OH-terminated amorphous SiO2 (4.1 OH nm⁻²), reaction Ru(tmm)(CO)3 → Ru(tmm)(CO)2* + CO (Ru(tmm)(CO)3 = tricarbonyl(trimethylenemethane)ruthenium), at a gas pressure of 10 Pa, in a 1.45 nm² simulation cell; transition-state theory on r2SCAN+rVV10 (remark: this method missed its lab check on sticking probabilities; one patch of a glass that a learned potential made; the adsorbed and transition states count from slightly different forms of the surface; the saddle may be that of another motion; the slab has a lower form; with estimated vibrations); log10 of the net rate per site in s⁻¹, ignoring competing reactions (150 °C): -14.3; log10 of the net rate per site in s⁻¹, ignoring competing reactions (250 °C): -11.9; log10 of the net rate per site in s⁻¹, ignoring competing reactions (350 °C): -10.3; log10 of the net rate per site in s⁻¹, ignoring competing reactions (450 °C): -9.1